We ran LDA on TiN (No. 189) and found that its density of states within about 0.2 eV of the Fermi level is 0.840 states/eV per atom. When Sr3SeTe2 (P-3m1) is calculated with PBEsol, the static dielectric constant is 11.8. We ran LDA on LaSeF (P-6m2) and found that its hole mass (harmonic mean over directions) is 0.461 m_e, its shear modulus (Hill average) is 48.10 GPa, its Young's modulus (Hill average) is 123.6 GPa, its elastic constant C11 is 186.7 GPa and its elastic constant C12 is 97.28 GPa. When V₂CuGa (No. 123) is calculated with AM05, the formation energy is -0.16 eV per atom. We ran optB88-vdW on TiSnPtS₆ (No. 156) and found that its volume is 20.7 Å³ per atom. When ordered CdS₀.₂Se₀.₂Te₀.₆ (No. 160) (using the Hg₅SSeTe₃ cell parameters) is calculated with HSE06, the calculated band gap is 0.99 eV. When ZrNbAl₄ (No. 216) ((001) biaxial strain, ε = -0.5%) is calculated with HSE06, the lowest optical phonon at the zone centre (negative if imaginary) is 142.6 cm⁻¹. We ran WC on Ca2TaNO3 (Cmcm) and found that its mean electron effective mass is 0.27 electron masses. We ran PBEsol+D3(BJ) on BaLaAgO₄ (No. 107) (remark: doubtful: it includes the strain energy of another functional's geometry) and found that its formation energy is -2.08 eV per atom. When TaCu₃ (No. 221) (using the TaCo₃ cell parameters) is calculated with HSE12, the density of states within about 0.2 eV of the Fermi level is 0.628 states/eV per atom and the mean Fermi velocity is 3.461 10⁵ m/s. We ran r2SCAN on Cu₃Pt (No. 166) and found that its density is 12.55 g/cm³, its mean distance to the nearest neighbour is 2.525 Å, its lattice constant a is 8.206 Å, its lattice constant c is 2.626 Å and its mean distance from the Pt site to its 8 nearest neighbours is 2.550 Å. When Mg2Cd3Se3S2 (Cm) is calculated with r2SCAN, the mean electronic relative permittivity is 5.134 and the long-wavelength refractive index (mean over directions) is 2.266. We ran r2SCAN-L on Ba₂ScO₃ (No. 71) (uniaxial strain ε = +1.5% along [001]) and found that its volume is 18.5 Å³ per atom. When CdCN2 (R-3m) (+3% biaxial strain in the (11-20) plane) is calculated with TASK, the calculated smallest direct gap is 3.775 eV. When In4GaPAs4 (R3m) (+4.5% biaxial strain in the (0001) plane) is calculated with r2SCAN, the volume is 28.6 Å³ per atom. When BaNiCuSi (P-6m2) is calculated with SCAN+rVV10 (remark: doubtful: it includes the strain energy of another functional's geometry), the formation energy is -0.35 eV per atom. When AuMnS₂ (No. 166) is calculated with PBEsol, the density is 7.969 g/cm³, the mean distance to the nearest neighbour is 2.282 Å, the lattice constant a is 3.253 Å, the lattice constant c is 21.55 Å and the mean distance from the Mn site to its 6 nearest neighbours is 2.272 Å. When ScNi₄Sb (No. 216) is calculated with LDA, the volume is 12.8 Å³ per atom. When BaSrPdPtH₈ (No. 8) is calculated with MACE-MPA-0 (machine-learned potential), the shear modulus (Hill average) is 16.37 GPa, the Young's modulus (Hill average) is 42.25 GPa, the highest zone-centre vibration of the computed cell is 2100 cm⁻¹, the energy of mixing from Ba2PdPtH8 and Sr2PdPtH8 in the C2/m structure is 4.626 meV/atom, the Poisson's ratio (Hill average) is 0.291 and the longitudinal speed of sound in a polycrystal is 3.213 km/s. When In₂CS (No. 122) is calculated with r2SCAN (remark: doubtful), the mean electronic relative permittivity is 8.166 and the long-wavelength refractive index (mean over directions) is 2.858. We ran PBEsol on MgLa2 (C2/c) and found that its density of states within about 0.2 eV of the Fermi level is 1.203 states/eV per atom, its Drude plasma energy (mean over directions) is 3.240 eV and its resistivity times mean free path, ρλ (mean over directions) is 17.24 10⁻¹⁶ Ω m². We ran PET-OMat-S (machine-learned potential) on Pt₉Al₂In (No. 164) and found that its volume is 15.6 Å³ per atom. We ran r2SCAN on Sc₃InAl₂N₆ (No. 164) and found that its volume is 10.6 Å³ per atom. When Sn₂Nb₂O₇ (No. 12) is calculated with SOGGA11 (remark: doubtful: it includes the strain energy of another functional's geometry), the formation energy is -1.76 eV per atom. We ran r2SCAN+D4 on Ca3SiO (Imma) (-2.4% uniaxial strain along [010]) and found that its energy relative to the unstrained cell is 5.090 meV/atom and its uniaxial stress, positive in tension is -3.365 GPa. When ordered Sr₂Zn₀.₅Cd₀.₅PAs (No. 6) is calculated with TASK, the calculated band gap is 1.59 eV. We ran MACE-MPA-0+D3(BJ) (machine-learned potential) on thortveitite-type Sc2Ge2O7 (C2/m) (+1.5% biaxial strain in the (100) plane, other dimensions held) and found that its energy relative to the unstrained cell is 5.523 meV/atom and its mean in-plane stress, positive in tension is 4.529 GPa. When Zr₂InB₂ (No. 65) is calculated with HSE06 (remark: without LO-TO splitting), the highest zone-center phonon frequency is 980 cm⁻¹. We ran r2SCAN on Cd3Zn3SeTe5 (P3m1) and found that its volume is 30.8 Å³ per atom. When Ba2MgF6 (P-3m1) is calculated with mBEEF, the hole mass (harmonic mean over directions) is 2.018 m_e. When Ti3Mo2WGe2Si (Amm2) is calculated with MACE-MPA-0 (machine-learned potential), the formation energy is -0.54 eV per atom. We ran PBEsol on Zr₂PdCu₂ (No. 139) and found that its lowest optical phonon at the zone centre (negative if imaginary) is 89.13 cm⁻¹.